Calculated properties

[HISS] Li4SnSiS6 [Cm, no. 8]: average electron effective mass = 0.76 m_0
[MACE-MPA-0 (machine-learned potential)] Lu2S [P4/nmm]: shear modulus (VRH average) = 37.04 GPa, modulus of elasticity (Hill average) = 93.12 GPa, elastic stiffness coefficient c11 = 122.7 GPa, elastic stiffness coefficient c12 = 73.15 GPa, elastic stiffness coefficient c13 = 39.04 GPa, elastic stiffness coefficient c33 = 69.52 GPa